Simulation summary

Within r2SCAN, RbTcF6 [Fm-3m, no. 225] (remark: doubtful) is found to have a shortest Rb nearest-neighbour distance of 2.803 Å and a maximum distance from Rb to its first-shell neighbors of 2.803 Å. RbKAuAs [P2_1/m, no. 11] was studied in r2SCAN, where its shortest Rb nearest-neighbour distance equals 3.494 Å and its maximum distance from Rb to its first-shell neighbors equals 4.313 Å. Within r2SCAN, KRbTl2O2 [Cm, no. 8] is found to have a shortest Rb nearest-neighbour distance of 2.794 Å and a maximum distance from Rb to its first-shell neighbors of 2.847 Å.